- indium phosphide, (Si_In–P_In) defect complex, charge +2, spin 1/2, about Cs symmetry, nucleus: P with 1 Si at 2.28 Å and 2 In at 2.62 Å, with the most spin: DFT-HSE06 (remark: the isotropic part lacks core polarization) ³¹P principal hyperfine coupling constant (smallest in magnitude) 629 MHz, middle principal phosphorus-31 HFC value by magnitude 641 MHz, ³¹P A-tensor principal component of greatest magnitude 994 MHz